Simulation summary

| crystal | case | theory | remark | quadrupole coupling C_Q of ⁷¹Ga [MHz] |
|---|---|---|---|---|
| amorphous InGaZnO4 of low density (5.53 g/cm³) | Ga atom (bonded to 5 O; 3.85 Å from the defect) at an O vacancy holding one H (charge -1; as H on metal; the missing O was bonded to 1 In, 1 Ga and 2 Zn; nearest metals Zn at 1.9 Å, Ga at 1.9 Å, In at 2.3 Å, Zn at 2.4 Å and Ga at 3.5 Å) | HSE06 on r2SCAN geometries | such values missed their lab check; a learned potential made the glass; it may ionize in a larger cell; metals trap two of the electrons, and in HSE06 such forms are almost never as stable as charge +1 | 8.5 |